Crystal	Space group	Case	Method	Remark	Formation energy [eV]
Mg3Y3PdGa2	P31m	neutral Pd-on-Ga antisite, 27-atom cell, from the pure elements	PBEsol	-	0.01
NiCo2Rh	P4mm	neutral Co on the Ni site, 32 atoms per supercell, pure elements as reference	SevenNet-0 (machine-learned potential)	-	-0.22
Al2GaIn3As6	Cm	neutral Al on the As site (next to 1 Al and 3 In), 36 atoms per supercell, pure elements as reference	LDA	doubtful: it includes the strain energy of another functional's geometry	2.57
Al2CoIr2MnTi2	P-4m2	neutral Ti vacancy, 32 atoms per supercell, pure elements as reference	SOGGA	doubtful: it includes the strain energy of another functional's geometry	4.91
Zn4HgS3Te2	Cm	neutral Zn vacancy (next to 4 S), 30 atoms per supercell, pure elements as reference	HSE06	doubtful: it includes the strain energy of another functional's geometry	3.94
AgAuTi4	P4/mmm	neutral Ti on the Au site, 24 atoms per supercell, pure elements as reference	PBEsol	-	1.35
Cu2Pt7Ca3	C2/m	neutral Ca vacancy (16-fold site), 36 atoms per supercell, pure elements as reference	r²SCAN	-	3.26
AlInO3	R3	neutral Al vacancy (site 1 of 2), 40 atoms per supercell, pure elements as reference	HSE06	doubtful: it includes the strain energy of another functional's geometry	13.41
ZrY2N3	I4/mmm	neutral Zr vacancy, 30 atoms per supercell, pure elements as reference	HSE06	doubtful: it includes the strain energy of another functional's geometry	3.60
Zr3Co4Ge2Si2	Immm	neutral Zr vacancy (12-fold site), 33-atom cell, from the pure elements	r²SCAN+rVV10	-	4.68
In3GaP4	Pmm2	neutral Ga vacancy, 32-atom cell, from the pure elements	PBEsol	doubtful	4.37
MgIn2GeO6	R3	neutral In vacancy (site 2 of 2), 40-atom cell, from the pure elements	LDA	doubtful: it includes the strain energy of another functional's geometry	9.54
CsNa2H3	Immm	neutral Cs vacancy, 30-atom cell, from the pure elements	HSE06	doubtful: it includes the strain energy of another functional's geometry	3.29
InSc7	Fm-3m	neutral Sc vacancy (next to 2 In and 10 Sc), Sc-rich limit, 32-atom supercell	PET-OMat-S (machine-learned potential)	-	1.66
InAl3P3As	R3m	neutral In vacancy, 32-atom cell, from the pure elements	MACE-MPA-0 (machine-learned potential)	-	2.71
Mo2Ru3Co3	P-6m2	neutral Co vacancy, 24-atom cell, from the pure elements	AM05	doubtful: it includes the strain energy of another functional's geometry	2.67
Zr2Hf4C3N3	Pmm2	neutral N vacancy (site 2 of 3), 24 atoms per supercell, pure elements as reference	r²SCAN+SOC	-	3.57
SnTiS4	P-3m1	neutral S vacancy (site 4 of 4), 36 atoms per supercell, pure elements as reference	PET-OMat-S+D3(BJ) (machine-learned potential)	-	1.94
Sn3In5Au4	Fmm2	neutral In vacancy (site 1 of 3), 24 atoms per supercell, pure elements as reference	SOGGA	-	0.96
Sb6S2Te7	P-1	neutral Te vacancy (site 2 of 4), 30 atoms per supercell, pure elements as reference	rVV10	-	1.20
ZrSi3O8	Cmmm	neutral O vacancy (next to 3 Si), 24 atoms per supercell, pure elements as reference	r²SCAN	-	6.51
PdMg5	P4/mmm	neutral Pd vacancy, Pd-rich limit, 24-atom supercell	vdW-DF-cx	doubtful: it includes the strain energy of another functional's geometry	1.75
Ti2FeCoSb2	P-4m2	neutral Fe vacancy, 24-atom cell, from the pure elements	r²SCAN	-	0.38
Al4Ga3As2Sb5	P1	neutral Sb on the As site (site 2 of 2), 28 atoms per supercell, pure elements as reference	HSE06	doubtful: it includes the strain energy of another functional's geometry	0.49
GaIn5P5As	Pmm2	neutral interstitial P, 24 atoms per supercell, pure elements as reference	MACE-MPA-0 (machine-learned potential)	-	2.12
Hf3VCN3	Amm2	neutral V-on-Hf antisite (next to 1 C and 5 N), 32-atom cell, from the pure elements	LDA	doubtful: it includes the strain energy of another functional's geometry	2.54
Mg5Ag6Al	C2/m	neutral Al-on-Ag antisite (next to 6 Ag, 1 Al and 7 Mg), 24-atom cell, from the pure elements	r²SCAN	-	0.67
Mo2Ti3WC6	C2/m	neutral Ti vacancy (site 2 of 2), 36 atoms per supercell, pure elements as reference	PBEsol	-	5.58
Zn3Pd2Ti	P4mm	neutral Pd vacancy (next to 4 Pd, 1 Ti and 9 Zn), 24 atoms per supercell, pure elements as reference	MACE-MPA-0 (machine-learned potential)	-	1.56
Al3Ru6Ta2Ti	P-3m1	neutral Ru vacancy (next to 4 Al and 4 Ta), 36 atoms per supercell, pure elements as reference	HSE06	doubtful: it includes the strain energy of another functional's geometry	3.65
Al2Ga2Mg	I4/mmm	neutral Al on the Mg site, 45 atoms per supercell, pure elements as reference	r²SCAN	-	1.14
Ga7P6Sb	R3m	neutral Sb on the Ga site (site 4 of 7), 42 atoms per supercell, pure elements as reference	MACE-MPA-0 (machine-learned potential)	-	1.80